Calculated properties

## O vacancy with 2 N in place of 2 O beside it near the interface of Al2O3 on As-terminated In0.5Ga0.5As(001), located 1.0 Å into the amorphous Al2O3 film from interface 1, the upper As-terminated (001) In0.5Ga0.5As surface
r2SCAN results
remark: one site in one model; one charge is only metastable; the glass itself may hold the carrier; includes a wider rearrangement of the stack; its depth differs with its charge; the same calculation in HSE06 missed its lab check
transition level above valence band of In0.5Ga0.5As (0/-2): 1.05 eV